DFT results

- PdNi2Al (P4/mmm), at 7.5 GPa: DFT (PBEsol) density of states within about 0.2 eV of the Fermi energy 0.879 states/eV per atom, mean carrier speed at the Fermi energy 2.652 10⁵ m/s, spin polarization ratio near the Fermi energy -33.13 %, largest atomic spin magnetic moment 0.287 μB
- HfNiRhIn (#216), constrained to the HfRuRhIn lattice: DFT (LDA) density of states within about 0.2 eV of the Fermi energy 0.694 states/eV per atom, mean carrier speed at the Fermi energy 4.147 10⁵ m/s, largest atomic spin magnetic moment 0.000 μB
- Ni2In-type dimagnesium stannide (#194): DFT (LDA) density of states within about 0.2 eV of the Fermi energy 0.389 states/eV per atom
- SnMoTe4 (#8): DFT (LDA) density of states within about 0.2 eV of the Fermi energy 0.518 states/eV per atom, G_Hill 16.55 GPa, Young's modulus E in the Hill approximation 44.22 GPa, ν_VRH 0.336, longitudinal acoustic velocity (polycrystalline average) 3.037 km/s, vt (polycrystal) 1.509 km/s
- In2NSb (#160): r²SCAN+SOC (remark: doubtful) density of states within about 0.2 eV of the Fermi energy 0.318 states/eV per atom, mean carrier speed at the Fermi energy 4.124 10⁵ m/s
- YAu3B2 (#191), constrained to the YIr3B2 lattice: AM05 density of states within about 0.2 eV of the Fermi energy 0.475 states/eV per atom
- BaMgAu2Zn (#119): DFT (LDA) density of states within about 0.2 eV of the Fermi energy 0.412 states/eV per atom
- LuZrN2 (#166): hybrid DFT (HSE06) density of states within about 0.2 eV of the Fermi energy 0.207 states/eV per atom, mean carrier speed at the Fermi energy 9.209 10⁵ m/s
- HfCuSiP (#129): r²SCAN+rVV10 density of states within about 0.2 eV of the Fermi energy 0.154 states/eV per atom
- Y2PdCd (#123): BEEF-vdW density of states within about 0.2 eV of the Fermi energy 0.661 states/eV per atom, mean carrier speed at the Fermi energy 4.445 10⁵ m/s, ħω_p (directional average) 4.151 eV, Drude ħω_p (ab-plane component) 4.294 eV, intraband plasma energy for polarisation parallel to the c axis 3.848 eV, ρ × λ (directional average) 14.74 10⁻¹⁶ Ω m²
- SnGe (#36): TM density of states within about 0.2 eV of the Fermi energy 0.512 states/eV per atom, mean carrier speed at the Fermi energy 8.449 10⁵ m/s
- Cu2InSnSb2 (#160), constrained to the Au2InSnSb2 lattice: HISS (remark: doubtful: it relaxed to a cell whose proportions differ from the given one's by over 8%) density of states within about 0.2 eV of the Fermi energy 0.377 states/eV per atom
- HfNiPtPd (#47): hybrid DFT (HSE06) density of states within about 0.2 eV of the Fermi energy 0.111 states/eV per atom
- PtCu3 (#65): hybrid DFT (HSE06) density of states within about 0.2 eV of the Fermi energy 0.229 states/eV per atom, mean carrier speed at the Fermi energy 9.412 10⁵ m/s
- Y2CuAgC (P4/mmm): DFT (PBEsol) density of states within about 0.2 eV of the Fermi energy 0.743 states/eV per atom, G_Hill 45.63 GPa, Young's modulus E in the Hill approximation 119.1 GPa, single-crystal elastic constant C11 193.0 GPa, single-crystal elastic constant C12 45.14 GPa, single-crystal elastic constant C13 55.77 GPa
- LaNiRuSn2 (#119): DFT (r2SCAN) density of states within about 0.2 eV of the Fermi energy 0.726 states/eV per atom, ħω_p (directional average) 3.619 eV, Drude ħω_p (ab-plane component) 3.093 eV, intraband plasma energy for polarisation parallel to the c axis 4.489 eV, ρ × λ (directional average) 16.06 10⁻¹⁶ Ω m², in-plane ρ0 × λ (⊥ c) 19.46 10⁻¹⁶ Ω m²
- Pt2Ni2CuRu3 (#69), (001) plane strained biaxially by +2%, remaining dimensions unchanged: DFT (LDA) density of states within about 0.2 eV of the Fermi energy 1.645 states/eV per atom
- WNi4 (I4/m), +2.4% uniaxial strain along [110]: DFT (r2SCAN) density of states within about 0.2 eV of the Fermi energy 0.848 states/eV per atom, strain energy per atom 4.589 meV per atom, uniaxial stress (tension positive) 5.507 GPa
- Hf2S3 (R-3m): rVV10 density of states within about 0.2 eV of the Fermi energy 0.294 states/eV per atom
- HfCu2Al (#194), constrained to the TiCu2Al lattice: DFT (LDA) density of states within about 0.2 eV of the Fermi energy 0.299 states/eV per atom
- PtPdNi4 (#216): WC density of states within about 0.2 eV of the Fermi energy 1.720 states/eV per atom, spin polarization ratio near the Fermi energy -69.99 %, largest atomic spin magnetic moment 0.674 μB
- CaMgZn2Al (#119), under biaxial strain of +1.5% in the (001) plane: r²SCAN+D3(BJ)-ATM density of states within about 0.2 eV of the Fermi energy 0.455 states/eV per atom, mean in-plane stress (negative in compression) 1.173 GPa
- ZrHfSe2Te2 (P2/m), on the lattice of ZrTiSe2Te2: rev-vdW-DF2 density of states within about 0.2 eV of the Fermi energy 0.221 states/eV per atom
- TiTaW2 (Pmmm): DFT (r2SCAN) density of states within about 0.2 eV of the Fermi energy 1.180 states/eV per atom, mean carrier speed at the Fermi energy 4.627 10⁵ m/s, ħω_p (directional average) 7.362 eV, ρ × λ (directional average) 5.224 10⁻¹⁶ Ω m²
- TiPtS3Se (P3m1): rVV10 density of states within about 0.2 eV of the Fermi energy 0.684 states/eV per atom, spin polarization ratio near the Fermi energy 35.13 %, G_Hill 9.69 GPa, Young's modulus E in the Hill approximation 27.25 GPa, single-crystal elastic constant C11 97.97 GPa, single-crystal elastic constant C12 50.80 GPa
- MoTi3C2Si2 (Pmm2): SOGGA density of states within about 0.2 eV of the Fermi energy 0.518 states/eV per atom
- TaAu2 (I4/mmm): r²SCAN+rVV10 density of states within about 0.2 eV of the Fermi energy 0.594 states/eV per atom, mean carrier speed at the Fermi energy 4.278 10⁵ m/s
- Hf2PdAl3 (#166): DFT (LDA) density of states within about 0.2 eV of the Fermi energy 0.909 states/eV per atom
- TaSnSSe3 (P3m1): HISS+SOC density of states within about 0.2 eV of the Fermi energy 0.285 states/eV per atom
- Ca3Y (#221): TM density of states within about 0.2 eV of the Fermi energy 1.647 states/eV per atom, mean carrier speed at the Fermi energy 2.434 10⁵ m/s
- PdAuIn2 (P4/mmm): DFT (r2SCAN) density of states within about 0.2 eV of the Fermi energy 0.275 states/eV per atom, mean carrier speed at the Fermi energy 10.38 10⁵ m/s, ħω_p (directional average) 7.216 eV, Drude ħω_p (ab-plane component) 7.398 eV, intraband plasma energy for polarisation parallel to the c axis 6.839 eV, ρ × λ (directional average) 11.80 10⁻¹⁶ Ω m²
- RuNiCuAl3 (#99): DFT (r2SCAN) density of states within about 0.2 eV of the Fermi energy 0.366 states/eV per atom, ħω_p (directional average) 5.328 eV, Drude ħω_p (ab-plane component) 5.582 eV, intraband plasma energy for polarisation parallel to the c axis 4.780 eV, ρ × λ (directional average) 11.00 10⁻¹⁶ Ω m², in-plane ρ0 × λ (⊥ c) 9.934 10⁻¹⁶ Ω m²